formula; symmetry; system; method; result
Bi8Se5Cl; Cm; close pair; r²SCAN+D3(BJ); shortest Cl–Cl distance 4.022 Å
Au₅CaLa₄; -; thin (110)-oriented layer, film thickness ~10 Å, {110}-oriented with respect to the parent cubic axes; vdW-DF3-opt2; DOS near EF (about ±0.2 eV) 0.854 states/eV per atom
Si2CGe; C2/m; (010) surface, 3.5 Å film; PBEsol; work function 4.7 eV
Pd₃Sc₂Sn₂; R3m, No. 160; (112̄0) surface plane, 11.3 Å thick; HSE06; calculated band gap Eg 0.0 eV
zircon-type LuVO4; I41/amd; Cd substituting for Lu, 1 in 8; DD-r²SCANH; "total spin moment per cell 1 μB; largest local magnetic moment (spin contribution) 0.091 μB"
Cs2AgAuBr6; I4/mmm; -; rSCAN; calculated band gap Eg 0.7 eV
Cd₄HgS₅; Imm2, No. 44; -; WC; "orientationally averaged effective hole mass (harmonic average) 0.232 m₀; G_Hill 15.62 GPa; Young's modulus (Voigt–Reuss–Hill average) 43.25 GPa; ν (Hill average) 0.384; polycrystalline longitudinal sound velocity 3.935 km/s"
CuO₃Y; Pbcm, No. 57; substitutional S on the O site (S_{O}) (next to 2 Cu), site fraction 1/24; HSE06; "calculated largest gap near EF 2.287 eV; calculated E_gap (HOMO-LUMO) 2.287 eV"